silicon vacancy with 2 added hydrogen atoms near the interface of HfO2 on silicon(001), 3.1 Å into the Si from interface 1, the upper (001) face of Si against HfO2 by HSE06 (remark: one site in one model; includes a wider rearrangement of the stack; its rebonding leaves an atom further out short of a bond; the passivant doesn't stay bonded at the defect; its depth differs with its charge; not checked against measurements) => binding energy (positive if bound) relative to 2 separate atoms of interstitial H 7.9 Å into the Si (Fermi level at the VBM of Si) 2.56 eV